First-principles data

When Si(NCO)4 adsorbed on amorphous Si3N4 surface with 4.3 NH2 nm⁻² and 4.3 NH nm⁻² (supercell area of 1.16 nm²) is calculated with r2SCAN+rVV10 (remark: one patch of a glass that a learned potential made; the slab has a lower form), the closest O···H contact, O of the molecule to H of the surface is 2.14 Å and the Q_Bader(adsorbate) is -0.06 e.